{"compound": "Bi1 Hf2 Nd1 O7", "space_group": "Cc, monoclinic", "method": "DFT-HSE06", "remark": "4f levels left out", "computed band gap [eV]": 4.98}
{"compound": "LiCuO2", "space_group": "C2/m", "system": "gap: HSE06, wavelength: 365, period: 100, width: 30, height: 150", "method": "r2SCAN with the gap of HSE06, with independent particles", "film RI at 365 nm": 2.93, "extinction coefficient k of the film at 365 nm": 0.43}